LiBSe₂ [I4̄2d, #122]
functional: r²SCAN
density: 4.10 g/cm³
energy above competing phases: -13 meV/atom
cohesive energy: 3.87 eV/atom

Ba₃CoN₃ [P6₃/m, #176]
functional: GGA-PBEsol
density: 5.78 g/cm³
states at Fermi level: 0.58 per eV per atom